DFT results

Within B3LYP-D4/C-PCM, the third transition state in the aqueous cleavage of the B-O bond of B(OH)2-OH by H2O2 (keeping its O-O bond) (3 further explicit waters, etchant at 1 mol/L, associative path; at this point: B-O breaks) is found to have a r(B–O_leaving) of 1.936 Å and an imaginary frequency magnitude of 220 1/cm. the product complex of the gas-phase ligand exchange Ir(acac)(cod) + BH3 → IrH(cod) + BH2OC(CH3)(CHC(CH3)(O)) (singlet; acac: acetylacetonate, cod: 1,5-cyclooctadiene) was studied in ωB97X-D3(BJ), where its separation of the boron and oxygen atoms between which the reaction forms a bond equals 1.42 Å and its B-O Mayer bond order (bond formed by the reaction) equals 1.98. the first transition state in the aqueous cleavage of the B-O bond of [B(OH)3-OSiH3]⁻ (a cluster model of borosilicate glass) by HF2⁻ (3 further explicit waters, etchant at 1 mol/L, dissociative path; at this point: B-O breaks and H transfer) was studied in B3LYP-D4/C-PCM (remark: continuum solvation is poor at so high a charge), where its r(B–O_leaving) equals 1.837 Å and its imaginary frequency magnitude equals 299 1/cm. Within B3LYP-D4/C-PCM, the third transition state in the aqueous cleavage of the B-O bond of BF2-OSi(OH)3 (a cluster model of borosilicate glass) by F⁻ (3 further explicit waters, etchant at 1 mol/L, associative path; at this point: B-F forms and B-O breaks) is found to have a r(B–O_leaving) of 2.619 Å, an imaginary frequency magnitude of 167 1/cm, a B-F distance (forming bond) of 2.451 Å and a ∠(forming bond, bond to LG) of 165 °. the second transition state in the aqueous cleavage of the B-O bond of B(OH)2-OSi(OH)3 (a cluster model of borosilicate glass) by F⁻ (3 further explicit waters, etchant at 1 mol/L, associative path; at this point: B-O breaks) was studied in B3LYP-D4/C-PCM, where its r(B–O_leaving) equals 2.274 Å and its imaginary frequency magnitude equals 138 1/cm. the intermediate in the aqueous cleavage of the B-O bond of BF2-OSi(OH)3 (a cluster model of borosilicate glass) by HF2⁻ (3 further explicit waters, etchant at 1 mol/L, associative path; at this point: adduct) was studied in B3LYP-D4/C-PCM, where its r(B–O_leaving) equals 1.443 Å. the first transition state in the aqueous cleavage of the B-O bond of B(OH)F-OSi(OH)3 (a cluster model of borosilicate glass) by HF (3 further explicit waters, etchant at 1 mol/L, associative path; at this point: B-F forms and H transfer) was studied in B3LYP-D4/C-PCM, where its r(B–O_leaving) equals 1.388 Å, its imaginary frequency magnitude equals 260 1/cm, its B-F distance (forming bond) equals 2.009 Å and its ∠(forming bond, bond to LG) equals 98 °. Within B3LYP-D4/C-PCM, the first intermediate in the aqueous cleavage of the B-O bond of B(OH)2-OPO(OH)2 (a cluster model of borophosphosilicate glass) by water (helped by H3PO4) (3 further explicit waters, etchant at 1 mol/L, associative path; at this point: adduct) is found to have a r(B–O_leaving) of 1.467 Å. the first intermediate along the pathway for aqueous B–O cleavage by HF in B2O3 modeled as the B(OH)2-OB(OH)2 cluster (3 further explicit waters, etchant at 1 mol/L, associative path; at this point: adduct) was studied in B3LYP-D4/C-PCM, where its r(B–O_leaving) equals 1.449 Å, its B-F bond length (entering group) equals 1.454 Å and its ∠(new ligand–central atom–leaving group) equals 111 °. Within B3LYP-D4/C-PCM, the intermediate in the aqueous cleavage of the B-O bond of [B(OH)2F-OSiH3]⁻ (a cluster model of borosilicate glass) by OH⁻ (3 further explicit waters, etchant at 1 mol/L, dissociative path; at this point: with the bond broken and nothing in its place) (remark: continuum solvation is poor at so high a charge) is found to have a r(B–O_leaving) of 3.502 Å. the second transition state in the aqueous cleavage of the B-O bond of [BF(OH)2-OH]⁻ by HF (3 further explicit waters, etchant at 1 mol/L, dissociative path; at this point: B-F forms) was studied in B3LYP-D4/C-PCM, where its r(B–O_leaving) equals 3.695 Å, its imaginary frequency magnitude equals 136 1/cm, its B-F distance (forming bond) equals 2.182 Å and its ∠(forming bond, bond to LG) equals 43 °. Within B3LYP-D4/C-PCM, the intermediate in the aqueous cleavage of the B-O bond of BF2-OSi(OH)3 (a cluster model of borosilicate glass) by HF (3 further explicit waters, etchant at 1 mol/L, associative path; at this point: adduct) is found to have a r(B–O_leaving) of 1.434 Å.